{"compound": "NdOCl", "space_group": "P4/nmm", "method": "r2SCAN0", "density [g/cm³]": 5.87, "energy above competing phases [meV/atom]": -196}
{"compound": "Sr₂₃CePoTe₇O₄₈", "space_group": "P1", "method": "r2SCANh", "density [g/cm³]": 5.58, "energy above competing phases [meV/atom]": 33}
{"compound": "SrBe₄O₅", "space_group": "Pnna", "method": "r²SCAN", "density [g/cm³]": 3.70, "energy above competing phases [meV/atom]": 135, "cohesive energy [eV/atom]": 5.97}
{"compound": "CaY₂Te₄", "space_group": "R-3m", "method": "r2SCAN+rVV10", "density [g/cm³]": 5.11, "energy above competing phases [meV/atom]": 52, "cohesive energy [eV/atom]": 4.69}
{"compound": "MnHfO3", "space_group": "R-3", "method": "r2SCAN+U", "density [g/cm³]": 7.66, "energy above competing phases [meV/atom]": 31}
{"compound": "Y₃Ge₂Te", "space_group": "Pmmn", "method": "r²SCAN", "density [g/cm³]": 5.98, "energy above competing phases [meV/atom]": 96, "cohesive energy [eV/atom]": 4.91, "states at Fermi level [per eV per atom]": 0.41}
{"compound": "HoCuZn₂O₄", "space_group": "P-3m1", "method": "HSE", "density [g/cm³]": 6.55, "energy above competing phases [meV/atom]": 27}
{"compound": "PdGaF₇", "space_group": "Cmcm", "method": "r2SCAN+rVV10", "density [g/cm³]": 4.30, "energy above competing phases [meV/atom]": 71, "cohesive energy [eV/atom]": 3.53}
{"compound": "CuAl₂PN₄", "space_group": "Pmn2₁", "method": "r2SCAN+rVV10", "density [g/cm³]": 4.25, "energy above competing phases [meV/atom]": -49, "cohesive energy [eV/atom]": 5.35}
{"compound": "Ca3AgCdAs2Te2", "space_group": "R3m", "method": "r²SCAN", "density [g/cm³]": 5.06, "energy above competing phases [meV/atom]": 59, "cohesive energy [eV/atom]": 3.43, "states at Fermi level [per eV per atom]": 0.30}
{"compound": "Pd₂PtB", "space_group": "Pnma", "method": "r²SCAN", "density [g/cm³]": 13.52, "energy above competing phases [meV/atom]": -1, "cohesive energy [eV/atom]": 5.28, "states at Fermi level [per eV per atom]": 0.35}
{"compound": "Bi4Mo2O11(O2)", "space_group": "P1", "method": "r2SCAN+rVV10", "density [g/cm³]": 7.49, "energy above competing phases [meV/atom]": 101, "cohesive energy [eV/atom]": 4.70}
{"compound": "Mn3B", "space_group": "Cmcm", "method": "r²SCAN", "density [g/cm³]": 6.77, "energy above competing phases [meV/atom]": 18, "cohesive energy [eV/atom]": 4.19, "states at Fermi level [per eV per atom]": 0.23}
{"compound": "Mg3TeSe2", "space_group": "Cc", "method": "r2SCAN+rVV10", "density [g/cm³]": 3.51, "energy above competing phases [meV/atom]": 27, "cohesive energy [eV/atom]": 3.52}
{"compound": "MgV6Cu7", "space_group": "C2/m", "method": "r²SCAN", "density [g/cm³]": 7.10, "energy above competing phases [meV/atom]": 59, "cohesive energy [eV/atom]": 4.04, "states at Fermi level [per eV per atom]": 0.60}
{"compound": "W7N8", "space_group": "Ama2", "method": "r²SCAN", "density [g/cm³]": 14.67, "energy above competing phases [meV/atom]": 305, "cohesive energy [eV/atom]": 6.48, "states at Fermi level [per eV per atom]": 0.30}
{"compound": "disilver tungstate", "space_group": "P2₁/c", "system": "spin-restricted", "method": "r²SCAN", "density [g/cm³]": 8.12, "cohesive energy [eV/atom]": 4.99, "measured": "Ag2WO4 (high-temperature, Pnn2): density = 7.88 g/cm³"}
{"compound": "Ag15MgSiP15N32", "space_group": "P1", "method": "r2SCANh", "density [g/cm³]": 6.12, "energy above competing phases [meV/atom]": 137}
{"compound": "SnICl", "space_group": "Pca2₁", "method": "r2SCAN+rVV10", "density [g/cm³]": 4.78, "energy above competing phases [meV/atom]": 24, "cohesive energy [eV/atom]": 2.94}
{"compound": "Ba₃La₂Bi₃", "space_group": "P6₃/mcm", "method": "r2SCAN+rVV10", "density [g/cm³]": 6.96, "energy above competing phases [meV/atom]": 82, "cohesive energy [eV/atom]": 3.87, "states at Fermi level [per eV per atom]": 0.18}
{"compound": "K₆Li₁₆Au₇", "space_group": "Fm-3m", "method": "r²SCAN", "density [g/cm³]": 4.48, "energy above competing phases [meV/atom]": 94, "cohesive energy [eV/atom]": 2.13, "states at Fermi level [per eV per atom]": 0.38}
{"compound": "CdZn₄Te₅", "space_group": "R3m", "method": "r2SCAN+rVV10", "density [g/cm³]": 5.70, "energy above competing phases [meV/atom]": 12, "cohesive energy [eV/atom]": 2.56}
{"compound": "GaSbO₃", "space_group": "R-3", "method": "rev-vdW-DF2", "density [g/cm³]": 5.26, "energy above competing phases [meV/atom]": 34}
{"compound": "CuPtS₂", "space_group": "P2/m", "method": "r²SCAN", "density [g/cm³]": 7.58, "cohesive energy [eV/atom]": 4.23, "states at Fermi level [per eV per atom]": 0.291}